When the (010) facet of orthorhombic Na5InO4 in Pmmn, orthorhombic (15.2 Å slab) is calculated with MVS, the VBM depth below vacuum is 3.77 eV.